Computed values

monoclinic Au2 Pd8 Te1 (110) surface in No. 12, 11.6-Å-thick slab by r2SCAN+SOC → DOS within ~0.2 eV of EF 0.755 states/eV per atom
SrPdRuGe2 in I-4m2 by optB88-vdW → DOS within ~0.2 eV of EF 0.339 states/eV per atom
rhombohedral Hf2 N1 Zn1 (11-20) surface in No. 166, 9.6-Å-thick slab by vdW-DF3-opt1 → DOS within ~0.2 eV of EF 0.522 states/eV per atom
In1 Pd7, (100) thin film, thickness ≈ 8 Å, Mg substituted for the outermost In by HISS → DOS within ~0.2 eV of EF 0.567 states/eV per atom
Pt3Pd in P63/mmc, (0001) surface, 7.0 Å film by DFT-r2SCAN → DOS within ~0.2 eV of EF 1.843 states/eV per atom
tetragonal Ag1 In1 Zr2 in No. 123 by r2SCAN+rVV10 → DOS within ~0.2 eV of EF 0.754 states/eV per atom, average electron speed at the Fermi level 4.012 10⁵ m/s
Pd2Ag2Al in I4/mmm, (110) surface, 4.1 Å film by DFT-HSE06 (remark: doubtful) → DOS within ~0.2 eV of EF 0.300 states/eV per atom
rhombohedral Ag1 Au2 Cu1 In1 (11-20) surface in No. 160, 4.5-Å-thick slab by DFT-r2SCAN → DOS within ~0.2 eV of EF 0.323 states/eV per atom
cubic Hf1 Ir1 Pd1 Sc1 (110) surface in No. 216, 11.5-Å-thick slab by DFT-PBEsol → DOS within ~0.2 eV of EF 0.609 states/eV per atom
monoclinic Hf2 Ni1 P1 in No. 11 by DFT-HSE06 → DOS within ~0.2 eV of EF 0.365 states/eV per atom
orthorhombic N5 Ti2 Zr3 (010) surface in No. 71, 8.9-Å-thick slab by DFT (LDA) → DOS within ~0.2 eV of EF 0.486 states/eV per atom
HfZr2Rh2NiAl3 in Amm2, (010) surface, 6.1 Å film by DFT-r2SCAN (remark: doubtful) → DOS within ~0.2 eV of EF 0.947 states/eV per atom
rhombohedral Hf1 P2 Y1 (11-20) surface in No. 166, 5.7-Å-thick slab by WC → DOS within ~0.2 eV of EF 0.406 states/eV per atom
Co1 Sc1 Zr2, (100) thin film, ~9 Å thick, indexed on the ordered crystal's axes, outermost Co replaced by Ni by DFT-PBEsol → DOS within ~0.2 eV of EF 1.345 states/eV per atom
BaSr2Mg2In2 in R-3m by r2SCAN+SOC → DOS within ~0.2 eV of EF 0.423 states/eV per atom
IrPd3 in I4/mmm, (100) surface, 3.9 Å film by r2SCAN+SOC → DOS within ~0.2 eV of EF 1.684 states/eV per atom
triclinic Pd13 Sn2 (100) surface in No. 2, 9.0-Å-thick slab by mBEEF → DOS within ~0.2 eV of EF 1.003 states/eV per atom
tetragonal Al1 N1 Ni1 O1 (101) surface in No. 129, 9.4-Å-thick slab by DFT-r2SCAN → DOS within ~0.2 eV of EF 0.242 states/eV per atom
tetragonal Al1 Au2 La2 (100) surface in No. 127, 11.8-Å-thick slab by DFT-HSE06 → DOS within ~0.2 eV of EF 0.553 states/eV per atom
tetragonal Sn1 Te3 (100) surface in No. 129, 4.4-Å-thick slab by DFT-r2SCAN (remark: doubtful) → DOS within ~0.2 eV of EF 0.252 states/eV per atom
TiVMo2N4 in P3m1, (11-20) surface, 4.2 Å film by AM05 → DOS within ~0.2 eV of EF 0.515 states/eV per atom
Co2AgAl3 in P4/mmm, (110) surface, 8.0 Å film by DFT-PBEsol → DOS within ~0.2 eV of EF 0.559 states/eV per atom
hexagonal Mn1 Sn1 in No. 191 by HISS → DOS within ~0.2 eV of EF 0.306 states/eV per atom, spin polarization around the Fermi energy -4.40 %, maximum local spin moment 4.029 Bohr magnetons
monoclinic Ge1 Se1 Te1 in No. 12 by DFT (LDA) → DOS within ~0.2 eV of EF 0.459 states/eV per atom
tetragonal Ni3 Sn1 in No. 139 by v2-sregTM → DOS within ~0.2 eV of EF 0.641 states/eV per atom, average electron speed at the Fermi level 3.961 10⁵ m/s
monoclinic Br1 Fr2 N2 (010) surface in No. 12, 5.0-Å-thick slab by DFT-r2SCAN → DOS within ~0.2 eV of EF 0.877 states/eV per atom
tetragonal Hf3 Mg5 (110) surface in No. 123, 6.6-Å-thick slab by WC → DOS within ~0.2 eV of EF 0.967 states/eV per atom
AuGeP2 in I-42d, (110) surface, 9.8 Å film by optB88-vdW → DOS within ~0.2 eV of EF 0.295 states/eV per atom
monoclinic Ga1 La2 Ni2 (010) surface in No. 15, 5.5-Å-thick slab by HSEsol → DOS within ~0.2 eV of EF 0.540 states/eV per atom
tetragonal Ba1 Cu1 Se2 (001) surface in No. 129, 9.4-Å-thick slab by rev-vdW-DF2 → DOS within ~0.2 eV of EF 0.515 states/eV per atom
Ba3Ca, (110) film, about 14 Å thick, with Eu for the outermost Ba by DFT-r2SCAN → DOS within ~0.2 eV of EF 1.044 states/eV per atom, spin polarization around the Fermi energy 11.45 %, maximum local spin moment 7.541 Bohr magnetons
wolframite-type FeMoO4 (110) surface in No. 13, 3.6-Å-thick slab by optB86b-vdW+SOC → DOS within ~0.2 eV of EF 0.471 states/eV per atom, maximum local spin moment 3.439 Bohr magnetons, largest magnitude of the atomic orbital moment μL 0.112 Bohr magnetons